DFT results

According to MACE-MPA-0 (machine-learned potential), In2NAs (R3m, #160) (-2% strain applied along the [0001] axis) has an E_strain of 2.738 meV per atom and a σ (uniaxial, tension positive) of -1.922 GPa. According to PBE+U, MgGd4Co (F-43m, #216) has a highest spin magnetic moment among all atomic sites of 7.080 μ_B. At the GGA-PBE level, Ga5AlN5P (Cm, #8) (+1% strain applied along the [010] axis) shows a mean atomic volume of 13.0 Å³/atom. According to r²SCAN, Zn2SnSiO6 (R3) has a unit-cell edge length a of 5.061 angstrom, a cell length c of 13.70 angstrom, a theoretical density of 6.122 g/cc, an average nearest-neighbor distance of 1.870 angstrom, a minimum first-shell distance around Sn of 2.024 angstrom and a longest Sn–neighbour distance in the first coordination sphere of 2.090 angstrom. At the AM05 level, Sc4IrPtGa2 (R-3m) (+1.6% biaxial strain in the (0001) plane, other dimensions held) shows an electronic DOS in a window of about ±0.2 eV centered on the Fermi energy of 0.499 states/eV per atom. At the GGA-PBE level, monoclinic WP2 (shear strain of +4.5% between the [010] and [001] directions) shows an electronic DOS in a window of about ±0.2 eV centered on the Fermi energy of 0.286 states/eV per atom, an E_strain of 7.119 meV per atom and a shear stress σs of 3.370 GPa. According to PET-OMAD-S (machine-learned potential), WCoSi (Amm2, #38) has a mean atomic volume of 12.0 Å³/atom. At the PET-OMat-S (machine-learned potential) level, α-Pd3Mg (I4/mmm, #139) shows a heat of formation of -0.49 eV/atom. At the GGA-PBE level, In4Al2N3P3 (Cm, #8) (shear strain of +2.25% between the [010] and [100] directions) shows an electronic DOS in a window of about ±0.4 eV centered on the Fermi energy of 0.107 states/eV per atom, an E_strain of 1.036 meV per atom and a shear stress σs of 0.761 GPa. At the rev-vdW-DF2 level, a 2D sheet of PtSe (lattice fixed to that of PtTe) shows an electron work function of 5.25 eV. At the WC level, AgSn2 (P6/mmm, #191) (lattice fixed to that of AgBi2) shows a theoretical band gap Eg of 0.00 eV. At the GGA-PBEsol level, MgCd2ZnO4 (Cm, #8) (-0.75% strain applied along the [100] axis) shows an E_strain of 0.198 meV per atom and a σ (uniaxial, tension positive) of -0.574 GPa.